Q: What does PET-MAD-S 1.6 (machine-learned potential) give for a neutral native strontium interstitial (Sr_i) in tetragonal Sr2SnGe2 (P4/mbm, no. 127) (30-atom cell, from the pure elements) (remark: doubtful: the cell's symmetry or starting geometry may have kept it from a lower structure)?
A: The defect formation energy is 2.04 eV.

Task: estimate the BEEF-vdW result for the (110) cubic MnCu2Ga surface (Fm-3m, no. 225) (8.3 Å film) (remark: doubtful).
Answer: spin polarisation near the Fermi level -20.45 %

Q: What does r²SCAN+D3(BJ)-ATM give for a substitutional phosphorus impurity at the tellurium site (P_Te) (next to 2 V and 1 Zr) in a sheet of ZrV2Te6 (1 in 18)?
A: The work function is 5.25 eV.

Task: estimate the r²SCAN+D3(BJ) result for a nanosheet of monoclinic IrNiSe4 (C2/m, no. 12) (1 layer).
Answer: cleavage energy 0.71 J/m2

Q: What does r2SCAN give for Cu substituting for Cr in NbCrN (P4/nmm) (1 in 8)?
A: The density of states within about 0.4 eV of the Fermi level is 0.427 states/eV per atom.

Q: What does HSE06 give for Li substituting for Cu in Au3Cu2 (I4/mmm) (1 in 10) (remark: doubtful: it includes the strain energy of another functional's geometry)?
A: The substitution energy is -0.95 eV.

Q: What does PET-OMat-S (machine-learned potential) give for a substitutional indium impurity at the hafnium site (InHf) in orthorhombic HfTiTe4 (Imma, no. 74) (1 in 4)?
A: The substitution energy is 2.00 eV.

Task: estimate the HISS result for orthorhombic Ti2BrI5 (Amm2, no. 38) (remark: doubtful).
Answer: calculated widest gap near the Fermi level 1.678 eV and calculated gap between filled and empty levels 1.678 eV

Task: estimate the PBEsol result for the (100) surface of VCr7 (I4/mmm) (10.0 Å film).
Answer: surface energy 3.55 J/m2

Task: estimate the SG4 result for a substitutional mercury impurity at the aluminum site (HgAl) (4-fold site) in hexagonal Ba3Sr2Al5Sn (P-6m2, no. 187) (1 in 20).
Answer: density of states within about 0.4 eV of the Fermi level 0.492 states/eV per atom

Q: What does r²SCAN+rVV10 give for the (110) tetragonal HfZrTi2N4 surface (P4mm, no. 99) (4.4 Å film)?
A: The work function is 2.91 eV.

Q: What does N12 give for hexagonal Si3C (P-6m2, no. 187) (remark: doubtful)?
A: The density of states within about 0.2 eV of the Fermi level is 0.117 states/eV per atom.